First-principles data

DFT-PBEsol predicts that atomic site-swapping disorder in Al8Mo3 (C2/m, no. 12) (long-range order parameter 0.01, where 1 is ordered and 0 random) (remark: a cell changed shape, which a film might not allow) has a smallest nearest-neighbour separation between molybdenum atoms of 2.50 Å, a minimum Mo–Al nearest-neighbor distance of 2.58 Å and a smallest nearest-neighbour separation between aluminum atoms of 2.61 Å.